Calculated properties

crystal  case  functional  remark  ⟨ECoN⟩ of Al  mean Al bond distance [Å]  mean net atomic charge of Al from Bader analysis [e]  Al–Al nearest-neighbour separation [Å]  distance from the O vacancy to the nearest Al atom [Å]  mean bond-vector change far from the dopant atoms [Å]
unsupported 6-cation-layer ZrO₂ (101) slab cleaved from the tetragonal P42/nmc phase  indices referred to a 3.6 × 3.6 × 5.2 Å cell, clean surfaces, 2 Al substituting for Zr and 1 O vacancy per 45 Å² surface cell, dopants in the top cation layer  r2SCAN+rVV10  not checked against measurements  4.35  1.825  2.48  2.81  2.59  0.03